crystal  space group  system  theory  remark  result
TiCp(OMe)3 adsorbed on α-cristobalite SiO2(101) with 4.9 single silanols per nm²  -  coverage 0.61 per nm², intact  HSE06-D3//r2SCAN+rVV10  the same calculation in r2SCAN+rVV10 missed its lab check  adsorption energy E_ads (negative = exothermic) -1.30 eV
non-crystalline In–Ga–Zn oxide with [In]:[Ga]:[Zn] = 3:1:2  -  Ga atom (bonded to 4 O; 3.01 Å from the defect) at an O vacancy holding two H (charge 0; as two H on metals; the missing O was bonded to 4 In; nearest metals In at 1.9 Å, In at 2.2 Å, In at 2.4 Å, In at 2.4 Å and Ga at 3.4 Å)  LAK on r2SCAN geometries  such values missed their lab check; a learned potential made the glass  ⁷¹Ga C_Q 11.4 MHz
the asymmetric 46.4° grain boundary (12 -11 5)/(16 -3 -5) (Σ29) in fluorite CoSi2  -  -  DFT (r2SCAN)  a lower structure may exist  radius of the largest empty sphere, measured to the nearest nucleus 2.36 angstrom
surface reaction CH3N(CH3)CH2CHN(CH3)CH3_ads → CH3N(CH3)CHCHN(CH3)CH3_ads + H_ads on single-crystal Co(0001)  -  -  r2SCAN+rVV10//rev-vdW-DF2  the same calculation in rev-vdW-DF2 missed its lab check  E_TS − E_IS, with the adsorbed reactant as initial state 0.51 eV
monoclinic (P21/c) ZrO2 with N on 3.12% of the anion sites and compensating vacancies on 1.56% of the O sites  -  clamped to the polar phase's (001) plane at +2% biaxial strain, in its own lowest orientation, Zr32O61N2 cell  r2SCAN+rVV10  -  crystallographic density 5.767 g/cc; effective polar-mode frequency 351 cm⁻¹
[MoOF2(OH)2]− in water  -  trigonal bipyramidal, doublet  ωB97M-V/SMD//B3LYP-D4 with 12 explicit outer waters  -  intrinsic atomic orbital charge summed over the explicit outer waters -0.15 e
monoclinic (P21/c) HfO2 with Ti on 6.25% of the cation sites  -  clamped to the polar phase's (001) plane at -1% biaxial strain, in its own lowest orientation, one quasi-random Hf30Ti2O64 cell  HSE06 on r2SCAN+rVV10 geometries  not checked against measurements  ΔE vs. polar Pca21 film -61.0 meV per formula unit
H-passivated Ge(100)-2×1 surface with H–Ge–Ge–H dimers  -  ordered monolayer of the alkene C4H8 (Ge-H* + R-CH=CH2 → Ge-CH2CH2R*, R = ethyl), 3.13 molecules per nm², 1 per cell  BEEF-vdW on rev-vdW-DF2 geometries  not checked against measurements  energy of reaction per attached molecule starting from the unfunctionalised substrate and the gas (negative if downhill) -1.24 eV
C6* chain cleavage to CCCCC* and C* on Ru(0001)  -  chain-C6: a chain of bare carbon atoms  r2SCAN+rVV10//rev-vdW-DF2  the same calculation in rev-vdW-DF2 missed its lab check  E_TS − E_IS, with the adsorbed reactant as initial state 1.16 eV
gas-phase reaction SiI3OCH(CH2N(CH3)2)(CH3) → SiI3OCH(CH2NCH3)(CH3) + CH3  -  -  a collision-limit estimate on ωB97M(2)//PBE0-D3(BJ) with Lindemann falloff  not checked against measurements; a species has a lower, rearranged form  log10 of the upper limit to the rate constant in s⁻¹ at 300 °C in 100 Pa of N2 -9.6
2H-WS2:P (P63/mmc, [P] = 3.7×10²⁰ cm⁻³, 1% of S sites)  -  bulk layered crystal, periodic array of neutral dopants, at the undoped r2SCAN+rVV10 lattice, no spin-orbit coupling  TASK on r2SCAN+rVV10 geometries  not checked against measurements  zone-folding-corrected Fermi velocity ratio v_F(doped)/v_F(undoped band) 0.97; unfolded spectral weight at the Fermi wave vector k_F 83 %; P contribution to the band at the Fermi level 4.0 %; projected weight of the undoped band on the atom to be replaced, at the Fermi surface 0.3 %
2H-WSe2  P63/mmc  N on Se's site next to interstitial H, 2H polytype, at the measured lattice, charge 0, C3v symmetry, local vibrational mode: the 2nd highest of 5, a bend or wag of H across its bond to N, 2-fold degenerate  DFT (r2SCAN)  -  ν_harm 907 cm⁻¹; harmonic frequency from the reduced set of displacements used to compare functionals 910 cm⁻¹; wavenumber ν̃ in the harmonic approximation for ²H on the defect's H site 689 cm⁻¹; harmonic vibrational frequency with the defect's ¹⁴N replaced by ¹⁵N 904 cm⁻¹
parallel-plate capacitor of wurtzite-type Zn0.67Mg0.33O(0001) with both Ir(111) plates grounded  -  8 cation planes thick, ordered alloy with zigzag chains of the rarer cation, fcc Ir strained to fit the film, abrupt single-domain model  r2SCAN+rVV10  not checked against measurements  principal strain ε_min of the electrode constrained to the film lattice (negative if compressive) 3.1 %; algebraically larger principal strain of the electrode made commensurate with the film (compression negative) 3.1 %
Σ3 (112) symmetric tilt grain boundary about the [1-10] axis in CsCl-type RuAl, with Ni substituting for Ru  -  4.59 solute atoms per nm²  LAK + Landauer transport  the same calculation in r2SCAN missed its lab check on pure metals' clean boundaries; the solute hardly binds there; the solute's site lies off the boundary plane; the solute changed the boundary's structure; may not be converged  increase in resistance-area product over the clean boundary 0.449 fΩ m²; specific resistance 1.15 fΩ m²; mean probability of electron backscattering at the interface 61.0 %; area-normalized Landauer conductance 0.5325 ×10¹⁵ S/m²
dissociation of adsorbed PH into adsorbed H and P on Si-terminated hexagonal MoSi2(10-11)  -  -  harmonic transition-state theory on RPBE//rev-vdW-DF2  -  log10 k_b (s⁻¹ per site, unit coverages) at 300 °C 6.7
a shorted capacitor of monoclinic (P21/c) ZrO2 (001) between Ru(0001) electrodes  -  8 cation planes thick, clamped to the polar phase's lattice, twofold axis a along the polar phase's long axis, hcp Ru strained to fit the film, abrupt single-domain model, at the narrower of its two interfaces  r2SCAN+rVV10  not checked against measurements; the electrode is strained by up to 5.5%  areal density of contacts between oxygen in the film and ruthenium in the electrode 11.3 per nm²; closest O(film)···Ru(electrode) contact 2.11 angstrom; average length of interfacial contacts between O atoms of the film and Ru atoms of the electrode 2.18 angstrom; areal density of contacts between zirconium in the film and ruthenium in the electrode 27.5 per nm²; closest Zr(film)···Ru(electrode) contact 2.89 angstrom; average length of interfacial contacts between Zr atoms of the film and Ru atoms of the electrode 3.34 angstrom